| formula | symmetry | case | method | remark | result | experiment |
|---|---|---|---|---|---|---|
| Y₂SSe₂ | Immm | - | r2SCAN | - | hole mass (harmonic mean over directions) 0.444 m_e | - |
| Au₂In₃ | P6₃/mmc | - | PET-OMAD-S (machine-learned potential) | - | volume 23 Å³/atom | - |
| MgZnSn₃O₈ | Cm | - | PBE0 | - | computed widest gap near the Fermi level 4.432 eV; computed gap between filled and empty levels 4.432 eV | - |
| TiPd₂ | I4/mmm | Pd-site Ge, 1 in 18 | r2SCAN | - | density of states within about 0.4 eV of the Fermi level 0.516 states/eV per atom | - |
| BaPdZn₂(112̄0) | R3m | 4.4 Å film | r²SCAN+SOC | - | work function 2.4 eV | - |
| CaAl2Si2 | P63/mmc | As substituting for Si, 1 in 12 | PBEsol | - | density of states within about 0.4 eV of the Fermi level 0.203 states/eV per atom | - |
| Li₂SrSnSe₄ | I4̄2m | Li-site Cd, 1 in 8 | PBEsol | - | substitution energy 2.3 eV | - |
| VWIr₂ | Imma | - | PET-OMat-S (machine-learned potential) | - | highest zone-centre vibration of the computed cell 287.3 cm⁻¹ | - |
| MoAl(001) | Fd3̄m | 6.2 Å film | HSE06 | - | density of states within about 0.2 eV of the Fermi level 0.429 states/eV per atom | - |
| Y₆TaO₁₂ | R3̄ | - | MACE-MPA-0 (machine-learned potential) | - | elastic constant C44 62.50 GPa; Poisson's ratio (Hill average) 0.303 | - |
| kesterite-type Cu₂ZnSnS₄ | - | Cu-site Sc (site 1 of 2), 1 in 8 | PET-OMAD-S (machine-learned potential) | - | substitution energy -1.7 eV | - |
| MgPd₂Ga | P6₃/mmc | Ga-site Ge, 1 in 8 | optPBE-vdW | doubtful: it includes the strain energy of another functional's geometry | substitution energy 0.3 eV | - |
| YCoSn(100) | Pnma | 10.8 Å film | PBEsol | - | computed band gap 0.0 eV | - |
| Pt₄Ag₅ | I4/mmm | - | TM | - | density of states within about 0.2 eV of the Fermi level 0.618 states/eV per atom | - |
| A15 W₃Si | - | Si-site Ge, 25% Ge | r²SCAN+SOC | - | density of states within about 0.4 eV of the Fermi level 0.417 states/eV per atom | - |
| LuAlHF₅ | I4mm | - | HSE06 | doubtful: two programs disagree under PBEsol | computed band gap 8.1 eV | - |
| Lu₂Cu₂In(100) | P4/mbm | 10.9 Å film | BEEF-vdW | doubtful: it includes the strain energy of another functional's geometry | surface energy 1.3 J/m2 | - |
| La₂AgCu | - | thin (110)-oriented layer, about 8 Å thick | optB88-vdW | - | density of states within about 0.2 eV of the Fermi level 1.228 states/eV per atom | - |
| Ba2CoSi2O7 | P-421m | Ni substituting for Co, 1 in 4 | r2SCAN | - | net spin moment of the cell 11 μB; largest spin moment on one atom 2.574 μB | - |
| Sc6BiO12 | R-3 | (10-11) surface, 11.9 Å film | r2SCAN | - | density of states within about 0.2 eV of the Fermi level 0.444 states/eV per atom | - |
| FrYO₂ | P6₃/mmc | neutral O interstitial, 32-atom cell | r2SCAN | - | largest shift of a host atom 0.159 Å | - |
| SnGeS₂Se₂ | Cm | two-dimensional structure, 1 layer | r²SCAN+D3(BJ) | - | computed band gap 0.7 eV | - |
| Hf4Cr3C2N5 | R3m | S substituting for N (site 1 of 5), 6.67% S | PBEsol | - | density of states within about 0.4 eV of the Fermi level 0.435 states/eV per atom; spin polarisation near the Fermi level 26.25 %; net spin moment of the cell 17.29 μB; largest spin moment on one atom 1.882 μB | - |
| HfTiMoNi(110) | F4̄3m | 8.8 Å film | HISS | - | computed band gap 0.0 eV | - |
| TaWGe₂Si₂ | P4/mmm | neutral missing Ge atom, 24-atom cell, from the pure elements | HSE06 | doubtful: it includes the strain energy of another functional's geometry | formation energy 2.9 eV | - |
| AgHg2GaTe4 | I-42m | P substituting for Te, 1 in 16 | r2SCAN | - | lattice constant a 6.383 Å; lattice constant c 12.66 Å; mean distance from the doped site to its 4 nearest neighbours 2.430 Å; change in volume per atom -2.472 % | - |
| Co₂Ag₅Al | P4mm | - | MACE-MPA-0 (machine-learned potential) | - | volume 16 Å³/atom | - |
| InGa₂P₃ | P4̄m2 | - | LDA | - | computed widest gap near the Fermi level 1.001 eV; computed gap between filled and empty levels 1.001 eV | - |
| LaScC | Pmmn | - | r2SCAN | - | density of states within about 0.4 eV of the Fermi level 0.816 states/eV per atom | - |
| Sr₂Ga₂Ge | C2/m | - | r2SCAN | - | lattice constant a 12.09 Å; lattice constant b 4.240 Å; lattice constant c 11.48 Å; density 4.746 g/cm³; mean distance to the nearest neighbour 2.807 Å; β of the conventional cell 112.9 ° | - |
| HgIn₂S₄ | Fd3̄m | - | HSE06 | - | lattice constant a 7.724 Å; lattice constant c 10.92 Å | a = 10.812 Å (spinel) |
| NaAlSe₂ | C2/m | - | HSE06 | - | computed widest gap near the Fermi level 3.634 eV; computed gap between filled and empty levels 3.634 eV | - |